1. AlB2 (space group P6/mmm), at 300 K: r²SCAN frequency below which heat is carried (50%) 261 cm-1, frequency below which heat is carried (90%) 575 cm-1
2. K3SmGa3B12S12I (space group P6322), at T = 300 K: r²SCAN frequency below which heat is carried (50%) 46 cm-1, frequency below which heat is carried (90%) 190 cm-1
3. anti-CdI2-type dititanium monoxide (space group P-3m1), at T = 600 K: r²SCAN frequency below which heat is carried (50%) 166 cm-1, frequency below which heat is carried (90%) 303 cm-1
4. Zr2TiPd4Sb4 (space group I-42m), at T = 600 K: r²SCAN frequency below which heat is carried (50%) 43 cm-1, frequency below which heat is carried (90%) 93 cm-1
5. K2MgMo2O8·2H2O (space group P-1), at T = 300 K: r²SCAN frequency below which heat is carried (50%) 47 cm-1, frequency below which heat is carried (90%) 134 cm-1
6. InVO(PO4) (space group P-1), at T = 300 K: r2SCAN+U frequency below which heat is carried (50%) 58 cm-1, frequency below which heat is carried (90%) 207 cm-1
7. ZnMnO(PO4) (space group C2/c), at T = 300 K: r2SCAN+U frequency below which heat is carried (50%) 131 cm-1, frequency below which heat is carried (90%) 547 cm-1
8. CaZn2As2 (space group P-3m1), at T = 300 K: r²SCAN frequency below which heat is carried (50%) 51 cm-1, frequency below which heat is carried (90%) 152 cm-1
9. AgAl5Te8 (space group P-42m), at T = 300 K: r2SCAN+rVV10 frequency below which heat is carried (50%) 32 cm-1, frequency below which heat is carried (90%) 78 cm-1
10. Ca3ZnON2 (space group P4/mmm), at T = 300 K: r²SCAN frequency below which heat is carried (50%) 91 cm-1, frequency below which heat is carried (90%) 275 cm-1
11. ordered Ba0.5Ca0.5Te (space group R-3m), at T = 600 K: r2SCAN+rVV10 frequency below which heat is carried (50%) 47 cm-1, frequency below which heat is carried (90%) 89 cm-1
12. warwickite-type MgScO(BO3), at T = 600 K: r²SCAN frequency below which heat is carried (50%) 92 cm-1, frequency below which heat is carried (90%) 335 cm-1
13. Sr2Sn3O8 (space group P63mc), at T = 600 K: r²SCAN frequency below which heat is carried (50%) 54 cm-1, frequency below which heat is carried (90%) 179 cm-1
14. BaGaSnH (space group P3m1), at 300 K: r²SCAN frequency below which heat is carried (50%) 60 cm-1, frequency below which heat is carried (90%) 94 cm-1
15. MnTaO4 (space group C2/m), at 300 K: r2SCAN+U frequency below which heat is carried (50%) 63 cm-1, frequency below which heat is carried (90%) 180 cm-1
16. Al2TeSe4 (space group I4/m), at T = 300 K: r2SCAN+rVV10 frequency below which heat is carried (50%) 43 cm-1, frequency below which heat is carried (90%) 129 cm-1